[LAK on r2SCAN geometries] ZnO (P63mc) with Al on 2.78% of the Zn sites (1.2×10²¹ cm⁻³), periodic array of neutral dopants, at the undoped r2SCAN lattice, no spin-orbit coupling (remark: the same calculation in HSE06 missed its lab check): calculated ΔEg on doping (host-like band edges) = -0.006 eV
[r2SCAN-D4//ωB97X-D3(BJ)] gas-phase dissociation BCl3(NCMe) → BCl3 + MeCN, NCMe: acetonitrile (remark: not checked against measurements): bond dissociation energy D_0 = 0.35 eV
[DFT-r2SCAN] copper substituting for gallium near the interface of amorphous Al2O3 on amorphous InGaZnO4, a-InGaZnO4 side of interface 1, d = 1.9 Å (remark: one site in one model; the glass itself may hold the carrier; includes a wider rearrangement of the stack; its depth differs with its charge; the same calculation in HSE06 missed its lab check): +2/0 trap level above the valence band edge of amorphous InGaZnO4 = 0.31 eV
[rev-vdW-DF2] reaction HfCl4* + Si* → HfCl3* + SiCl* on Si-terminated HfSi(210) (axes b < c < a) (remark: the barrier may be too low, as DFT didn't follow the whole path): Hf-Cl bond length in the transition state (breaking bond) = 3.77 Å, Cl-Si bond length in the transition state (forming bond) = 2.15 Å, magnitude of the imaginary frequency at the transition state in the rigid-slab approximation = 46 cm^-1, net Bader charge of the adsorbate at the transition state = -0.80 e, zero-point energy correction to the forward activation energy = -0.01 eV
[optB88-vdW//r2SCAN+rVV10] amorphous SiO2 with 4.1 OH per nm², reaction O-H* + MoCl5 → O-MoCl4* + HCl at a full inhibitor layer of ethanol (bound by EtOH + OH* → C2H5O* + H2O; 3.4 per nm²), 1.45 nm² cell (remark: not checked against measurements; one patch of a glass that a learned potential made; the slab has a lower form): ETS relative to the separated reactants = 1.04 eV, activation energy from the adsorbed state = 1.90 eV, ETS(inhibited) − ETS(uninhibited), each at its best site = 1.66 eV
[PBEsol + Boltzmann transport with electron-phonon scattering] WC-type NbN (remark: the same calculation in r2SCAN missed its lab check on Hall coefficients for a constant mean free path): weak-field ordinary Hall coefficient at 295 K with the magnetic field along the a axis = 52.3 ×10⁻¹⁰ m³/C, ordinary Hall coefficient R0 in the low-field limit (T = 295 K, H ∥ c, negative for electrons) = 31.4 ×10⁻¹⁰ m³/C, direction-averaged initial slope dρ_H/dB of the ordinary Hall resistivity at 295 K (negative if electron-like) = 45.3 ×10⁻¹⁰ m³/C, phonon-limited Hall mobility at 295 K from direction-averaged transport coefficients = 150 cm²/(V s)
[transition-state theory on optB88-vdW//r2SCAN+rVV10] bare NiAl(110), reaction RuCp2 → Ru(C5H5)* + C5H5* (RuCp2 = bis(cyclopentadienyl)ruthenium), 0.92 nm² cell, gas at 10 Pa (remark: r2SCAN+rVV10 missed its lab check on sticking probabilities; a higher saddle may lie on the way; a lower path may exist; other bonds change too; the product can fall back, so it assumes a further step that takes 1 s; the saddle covers only part of the step; with estimated vibrations): log10 of the site-normalized net reaction rate in s⁻¹ at 150 °C, with competing channels neglected = -11.1, log10 of the site-normalized net reaction rate in s⁻¹ at 250 °C, with competing channels neglected = -8.9, log10 of the site-normalized net reaction rate in s⁻¹ at 350 °C, with competing channels neglected = -8.4, log10 of the site-normalized net reaction rate in s⁻¹ at 450 °C, with competing channels neglected = -8.9
[scalar-relativistic r2SCAN] Li–Ga pair (neutral atoms, isolated), lowest electronic state found, unrestricted calculation: net number of unpaired spins at a separation of 0.07 Å = 2, net number of unpaired spins at a separation of 0.1 Å = 2, net number of unpaired spins at a separation of 0.125 Å = 2, net number of unpaired spins at a separation of 0.15 Å = 2, net number of unpaired spins at a separation of 0.2 Å = 2, net number of unpaired spins at a separation of 0.25 Å = 2
[LAK on r2SCAN geometries] bulk SiGe (F-43m) in which B substitutes for 6.25% of the Si (N_B = 1.5×10²¹ cm⁻³), ordered alloy, periodically repeated neutral dopants, lattice constants fixed at the undoped r2SCAN values, no SOC (remark: the same calculation in HSE06 missed its lab check): optical effective mass m*_opt (undoped host, rigid bands, same hole concentration) = 0.363 m_0, unscreened plasma energy Ep for an equal density of holes in the frozen band structure of the undoped crystal = 2.36 eV
[transition-state theory on rev-vdW-DF2//r2SCAN+rVV10] clean TiN (100) facet, reaction MoO2Cl2 → MoO2Cl* + Cl* at a full inhibitor layer of 1,3-dimethylimidazol-2-ylidene (bound by IMe → C5H7N2* + ½ H2; 3.4 per nm²), less one molecule per cell,, at a gas pressure of 10 Pa, in a 1.78 nm² simulation cell (remark: not checked against measurements; its electronic state is in doubt; with estimated vibrations): Arrhenius Ea of the reaction from the adsorbed state at 400 °C = 1.07 eV, base-10 logarithm of the unimolecular rate constant from the adsorbed state in s⁻¹ at 400 °C = 5.2, log10 of the rate constant of the reverse reaction in s⁻¹ at 400 °C = 10.3, log10 of forward reaction events per site per second at 400 °C, disregarding the reverse reaction = 4.1
[optB88-vdW//rev-vdW-DF2] reaction Co(iPr-amd)2* + O* → Co(iPr-amd)* + CH3CH(CH3)NC(CH3)(O)NCH(CH3)CH3* on Co(0001), iPr-amd: N,N'-diisopropylacetamidinate (remark: this method puts whole depositions too far uphill): ΔE_rxn (species adsorbed separately) = 1.13 eV
[DFT-r2SCAN] amorphous oxide with a metal composition of In:Ga:Zn = 10:1:1, O atom (bonded to 2 In and 1 Ga; 2.84 Å from the defect) at an O vacancy holding one H (charge +1; as H on metal; the missing O was bonded to 2 In, 1 Ga and 1 Zn; nearest metals In at 2.1 Å, Zn at 2.2 Å, In at 2.2 Å, Ga at 2.4 Å and In at 3.6 Å) (remark: not checked against measurements; a learned potential made the glass; without the cell's charged background, about 0.2 eV higher per unit of positive charge; with the core hole its sign may differ): initial-state O 1s core-level binding energy shift relative to the O average in the defect-free film = 0.07 eV, initial-state O 1s core-level binding energy shift relative to the same atom in the defect-free structure = 0.08 eV